Simulation summary

CoFeSn2Zr2 in P42_12, #90; PBEsol+SOC; density of states within about 0.4 eV of the Fermi energy: 0.708 states/eV per atom; maximum site-projected spin moment: 1.231 Bohr magnetons; maximum absolute local orbital moment: 0.062 Bohr magnetons
Au3Ni3Sc5Mg in Imm2, #44; HSE06; density of states within about 0.4 eV of the Fermi energy: 0.486 states/eV per atom
Pt7Nb6 in R-3m, #166; r2SCAN+rVV10; density of states within about 0.4 eV of the Fermi energy: 0.811 states/eV per atom
NiIr5Si6 in C2/m, #12; r²SCAN; density of states within about 0.4 eV of the Fermi energy: 0.213 states/eV per atom
CoZrSi in Pnma, #62; GGA-PBEsol; density of states within about 0.4 eV of the Fermi energy: 0.709 states/eV per atom
PbPd6Sb in Cm, #8; TM; density of states within about 0.4 eV of the Fermi energy: 0.451 states/eV per atom
SnSeTe in P1, #1; LDA; density of states within about 0.4 eV of the Fermi energy: 0.513 states/eV per atom
AuNiBa6 in P-31c, #163; LDA; density of states within about 0.4 eV of the Fermi energy: 0.916 states/eV per atom
Al3NiCoRu in P-3m1, #164, P-3m1 order with 0% unlike pairs; LDA; density of states within about 0.4 eV of the Fermi energy: 0.458 states/eV per atom
Mn2Fe2PdNi3 in C2/m; SOGGA; density of states within about 0.4 eV of the Fermi energy: 0.970 states/eV per atom; maximum site-projected spin moment: 3.061 Bohr magnetons
CrZn3Se4 in P-43m, no spin; r2SCAN-L; density of states within about 0.4 eV of the Fermi energy: 0.926 states/eV per atom
Mg2LaNi9 in R-3m; LDA (VWN); density of states within about 0.4 eV of the Fermi energy: 1.098 states/eV per atom